Compound	Space group	System	Theory	Remark	Formation energy from the elements [eV/atom]	observed
PtEu	P6₃/mmc	-	DFT-r2SCAN	-	-1.1	-
ZnCaOTe	P6₃mc	-	DFT-HSE06	doubtful: it includes the strain energy of another functional's geometry	-1.7	-
IrAg₂Cl₆	R3̄	-	HSE06+D3(BJ)	-	-0.6	-
BaSn	P4/mmm	-	DFT (LDA)	doubtful: it includes the strain energy of another functional's geometry	-0.6	-
Y₂Ge₂Te₇	C2/m	-	r2SCAN-L	doubtful: it includes the strain energy of another functional's geometry	-0.5	-
PdCaSi₃	Cmmm	-	DFT-r2SCAN	-	-0.5	-
AuK₂Rb₂Br₂Cl	P2/m	-	vdW-DF3-opt2	-	-1.6	-
rock-salt mercuric selenide	Fm3̄m	relaxed from the rocksalt structure	RPA@r2SCAN	-	-0.1	HgSe (F-43m): formation enthalpy = -10.35 kcal/mol, or -0.2244 eV/atom (298 K)
silver tetrachlorogallate	P1̄	-	SevenNet-0+D3(BJ) (machine-learned potential)	-	-1.1	-
Pt₃Zr₂Mg₂	R3̄m	-	RPA@r2SCAN	-	-0.9	-
AgCsF₆	R3̄	-	DFT-PBEsol	-	-1.4	-
GaMnB	Cmmm	-	r2SCAN+rVV10	-	-0.2	-
Co3NP	Cmcm	-	DFT-PBEsol	-	-0.3	-
Ga4GeO4	Cmc21	-	DFT-HSE06	-	-1.4	-
Cd₆SSe₃Te₂	P3m1	-	DFT-PBEsol	-	-0.4	-
CuCo₃TaTi	R3m	-	DFT-r2SCAN	-	0.0	-
Ga₂NP	Pmn2₁	-	WC	-	-0.2	-
InCuNi₂	Pmmn	-	DFT-r2SCAN	-	-0.1	-
Cs2CaPb2Te4	C2/m	-	DFT-PBEsol	-	-0.9	-
NiCuSn8	C222	-	PET-OMat-S (machine-learned potential)	-	-0.1	-
ordered Mg₀.₂₅Cd₀.₅Hg₀.₂₅S	P3m1	-	PBEsol+D3	-	-0.8	-
NiPdMn₄	Amm2	-	DFT-PBEsol	-	0.0	-
Cu₅U	F4̄3m	-	PET-MAD-S 1.6 (machine-learned potential)	-	0.1	-
Zn₂AgMgSe₄	Ama2	-	DFT (LDA)	doubtful: it includes the strain energy of another functional's geometry	-0.6	-